Simulation summary

conversion of the ring substituent C(C)(CH₃) to C(C)(CH₂) in adsorbed cyclo[C(C(C)(CH₃))CCHC(CH₃)(O)CHCH] by O*, with formation of OH*, on Ru(10-11)
functional: RPBE//rev-vdW-DF2
Ea relative to separately adsorbed reactants: 1.56 eV

CHCCHCHCCH* + O* → CHCCHCHCC* + OH* step on the (111) surface of Mo
functional: optB88-vdW//rev-vdW-DF2
remark: the same calculation in rev-vdW-DF2 missed its lab check
Ea relative to separately adsorbed reactants: 1.30 eV